DFT results

| crystal | space group | observed | theory | remark | result |
|---|---|---|---|---|---|
| WPdCo | Cmcm, orthorhombic | - | PBEsol | without LO-TO splitting | highest Γ-point phonon frequency 287 cm^-1 |
| AlAsO4 | P3121 | refractive index = 1.596 (trigonal, at 589.6 nm) | AM05 | - | mean high-frequency relative permittivity 2.659; directionally averaged long-wavelength refractive index 1.631; birefringence Δn (ne − no) 0.015 |